DFT (r2SCAN) gives an In substitutional on Pd (In_Pd) in TiPd in P4/mmm (1/16 substitution) a substitution energy E_sub of 0.81 eV.
DFT (r2SCAN) gives an Au substitutional on Zr (Au_Zr) in reidite (ZrSiO4) (1/8 substitution) a substitution energy E_sub of 14.50 eV.
r²SCAN+rVV10 gives a Zn substitutional on Ga (Zn_Ga) in InGaAl2O6 in R3m (1/4 substitution) a substitution energy E_sub of 3.04 eV.
vdW-DF2 predicts that Mn substituting for Ni (site 1 of 4) in Ti4Ni4Ge3Si5 in Pm (1 in 8) (remark: doubtful: it includes the strain energy of another functional's geometry) has a substitution energy E_sub of 0.52 eV.
DFT (PBEsol) predicts that Ti substituting for Y in YAg2Si2 in I4/mmm (1 in 5) has a substitution energy E_sub of 2.56 eV.
r²SCAN+D3(BJ)+SOC predicts that a Bi substitutional on Se (Bi_Se) (site 1 of 3) in CdHg4Se3Te2 in C2 (1/9 substitution) (remark: doubtful: it includes the strain energy of another functional's geometry) has a substitution energy E_sub of 1.43 eV.
SevenNet-0 (machine-learned potential) predicts that a Hf substitutional on Ti (Hf_Ti) in Ti2SiAs3 in P-4m2 (1/8 substitution) has a substitution energy E_sub of -0.10 eV.
DFT (r2SCAN) gives a Ge substitutional on Tl (Ge_Tl) in TlGaF6 in R-3 (1/4 substitution) (remark: doubtful) a substitution energy E_sub of -1.47 eV.
SCAN+rVV10 predicts that Zr substituting for Y (site 1 of 2) in Y3Sc4N7 in R-3m (1 in 9) (remark: doubtful: it includes the strain energy of another functional's geometry) has a substitution energy E_sub of -0.69 eV.
DFT (r2SCAN) gives a vanadium substitutional on Ti in L12 TiPd3 (1/8 substitution) a substitution energy E_sub of 1.26 eV.
r²SCAN+SOC predicts that a Br substitutional on Se (Br_Se) in Cd6SeTe5 in P1 (1/4 substitution) (remark: doubtful: it includes the strain energy of another functional's geometry) has a substitution energy E_sub of 0.83 eV.
optB88-vdW gives a Pt substitutional on Mg (Pt_Mg) in chalcopyrite MgGeP2 (1/8 substitution) (remark: doubtful: it includes the strain energy of another functional's geometry) a substitution energy E_sub of 1.35 eV.
MACE-MPA-0 (machine-learned potential) gives a Bi substitutional on Ni (Bi_Ni) in Ni3In in P63/mmc (1/18 substitution) a substitution energy E_sub of 1.43 eV.
BEEF-vdW predicts that a Ti substitutional on Sb (Ti_Sb) in a sheet of SbBO3 (1/6 substitution) (remark: doubtful: it includes the strain energy of another functional's geometry) has a substitution energy E_sub of -2.75 eV.
hybrid DFT (HSE06) predicts that Ta substituting for Ti in Hf4TiC5 in I4/m (1 in 4) has a substitution energy E_sub of -0.36 eV.
DFT (r2SCAN) predicts that Ru substituting for Co in MnCo2Al in Fm-3m (1 in 16) (remark: doubtful) has a substitution energy E_sub of 0.04 eV.
r²SCAN+D3(BJ)-ATM predicts that a Na substitutional on Ba (Na_Ba) (site 2 of 2) in BaTiO3 in C2221 (1/6 substitution) has a substitution energy E_sub of 5.10 eV.
DFT (PBEsol) gives a Co substitutional on Pd (Co_Pd) (site 1 of 4) in YNb2Pd9 in I4/mmm (1/18 substitution) a substitution energy E_sub of 1.91 eV.
DFT (LDA) predicts that a Cl substitutional on Se (Cl_Se) (site 1 of 3) in La8Ge3Se5 in R-3m (1/10 substitution) (remark: doubtful: it includes the strain energy of another functional's geometry) has a substitution energy E_sub of 0.10 eV.
PET-OMat-S+D3(BJ) (machine-learned potential) predicts that Sn substituting for Ga in GaAl3As2Sb2 in P-4m2 (1 in 4) has a substitution energy E_sub of 0.71 eV.
DFT (r2SCAN) predicts that an Ag substitutional on Pd (Ag_Pd) (next to 2 Co, 5 Ni and 5 Pd) in Co2Pd3Ni3 in Cm (1/9 substitution) has a substitution energy E_sub of 0.54 eV.
PET-MAD-S 1.6 (machine-learned potential) gives an In substitutional on Ti (In_Ti) in B11 TiAg in P4/nmm (1/16 substitution) a substitution energy E_sub of 0.15 eV.
DFT (r2SCAN) gives a Sc substitutional on Cu (Sc_Cu) (site 1 of 2) in kesterite-type Cu2ZnSnSe4 (1/10 substitution) (remark: doubtful) a substitution energy E_sub of -1.71 eV.
DFT (r2SCAN) gives Nb substituting for Zr in Zr2TiIn in P4/mmm (1 in 16) a substitution energy E_sub of 0.41 eV.